According to PBE0-D3(BJ)//ωB97X-D3(BJ), the gas-phase electron-impact dissociative ionization LaCl3(OH2) + e⁻ → Cl⁺ + LaCl2(OH2) + 2e⁻ (remark: not checked against measurements) has a thermochemical threshold Eth(0 K) of 18.42 eV.
According to r2SCAN-D4//ωB97X-D3(BJ), the gas-phase dissociative electron attachment e⁻ + Ti(NH2)(NMe2) → Ti(NMe2) + NH2⁻ (remark: not checked against measurements; a structure keeps a stray imaginary mode; a ground state's spin is unsure) has a thermochemical threshold Eth(0 K) of 3.48 eV.
According to CCSD(T)//ωB97X-D3(BJ), the gas-phase electron-impact dissociative ionization WH2Cl4 + e⁻ → H⁺ + WHCl4 + 2e⁻ (remark: not checked against measurements) has a thermochemical threshold Eth(0 K) of 15.62 eV.
At the ωB97M-V//ωB97X-D3(BJ) level, the gas-phase ion-pair formation e⁻ + InMeF2 → InMeF⁺ + F⁻ + e⁻ (remark: not checked against measurements) shows a thermochemical threshold Eth(0 K) of 8.61 eV.
According to CCSD(T)//ωB97X-D3(BJ), gas-phase dissociative attachment (e + CF3SO3H → CF3⁻ + SO2(OH)) (parent molecule: trifluoromethanesulfonic acid) (remark: not checked against measurements) has a thermochemical threshold Eth(0 K) of 1.19 eV.
At the CCSD(T)//ωB97X-D3(BJ) level, the gas-phase dissociative ionization e⁻ + In(dmp) → In⁺ + dmp + 2 e⁻ (dmp: 3-dimethylaminopropyl) (remark: not checked against measurements) shows a thermochemical threshold Eth(0 K) of 8.28 eV.
At the ωB97M-V//ωB97X-D3(BJ) level, the reaction SiHFBrI(g) + e⁻ → SiFBrI⁻(g) + H(g) (remark: not checked against measurements) shows a thermochemical threshold Eth(0 K) of 0.66 eV.
At the PBE0-D3(BJ)//ωB97X-D3(BJ) level, the gas-phase dissociative ionization e⁻ + Mo(NtBu)2H → Mo(NtBu)H + NtBu⁺ (rearranged) + 2 e⁻ (remark: not checked against measurements; the double hybrid and the other functionals disagree) shows a thermochemical threshold Eth(0 K) of 10.56 eV.